First-principles data

## Rh$_{7}$Ba$_{3}$B$_{2}$ (R-3m)
DFT (r2SCAN) results
net spin moment: 0.0 Bohr magnetons per atom

## RhRu (Pmma), (102) slab
DFT (r2SCAN) results
vacuum work function: 5.0 eV

## Hf2TiN (Immm), interstitial B
DFT (r2SCAN) results
E$_{b}$ of one added B atom: 0.83 eV
volume change on inserting one B atom: 7.0 Å^3
Δμ$_{tot}$ of the cell upon incorporation of a single B atom: 0.00 μ_B

## Zn$_{2}$As$_{2}$O$_{7}$ (C2/c)
DFT (r2SCAN) results
compression modulus: 90 GPa